Calculated properties

Task: estimate the HSE06 ΔSCF on r2SCAN+rVV10 geometries result for a surface Zr atom (bonded to 6 O, and to N of the adsorbate; 1.3 Å below the adsorbate-free surface's top heavy atom) beside the adsorbed product of the step O-H* + O-Hf(NEtMe)3* → (O)2Hf(NEtMe)2* + HNEtMe (earlier: Hf(NEtMe)4 binds at O-H and loses NEtMe as HNEtMe) on hydroxylated monoclinic ZrO2(-111), with 4.5 bridging OH per nm² (coverage 0.75 per nm²) (remark: its lab check passed, but had no case like this; its calibration, in a metal, may not carry over; the product may have lower forms; less sure for a transition metal in a compound).
Answer: EB(Zr 3d5/2) (adsorbate-free surface E_vac = 0, calibrated to one experimental line) 186.02 eV